compound & space group & system & functional & result \\
\hline
rhombohedral Ba4Ag2Ga & R-3m & lead on the silver site (PbAg), on 1 of 8 sublattice sites & r2SCAN+SOC & density of states within about 0.4 eV of the Fermi energy 0.766 states/eV per atom \\
monoclinic W2P3 & C2/m & - & PET-OMAD-S (machine-learned potential) & volume per atom 15 Å³ per atom \\
Al3PAsSb & C2221 & - & HSEsol & calculated E_g 1.8 eV \\
monoclinic Zr2Ti6Si7Ge & Cm & neutral silicon vacancy (VSi) (site 3 of 5), 32-atom cell, chemical potentials of the pure elements & PET-OMat-S (machine-learned potential) & defect formation enthalpy ΔH_f 2.4 eV \\